Simulation summary

Within DFT (PBE), a (11-20)-oriented ordered Ta0.5Nb0.5C surface in P-6m2 (9.2 Å film) is found to have a mean NN distance of 2.166 Å, a separation of the film's two opposite outermost atomic planes of 7.518 Å and a shortest interatomic distance d_min of 2.029 Å.
Within DFT (PBEsol), a (0001)-oriented hexagonal TaSi2 surface (10.9 Å film) is found to have a mean NN distance of 2.579 Å, a separation of the film's two opposite outermost atomic planes of 8.935 Å and a shortest interatomic distance d_min of 2.528 Å.